sodium nickelate (NaNiO2) (space group P21/c) was studied in PBEsol+DMFT, where its maximum PM-phase persistent d-shell moment equals 1.003 Bohr magnetons, its highest instantaneous on-site magnetic moment of the d electrons equals 1.370 Bohr magnetons and its quasiparticle mass enhancement 1/Z equals 3.928.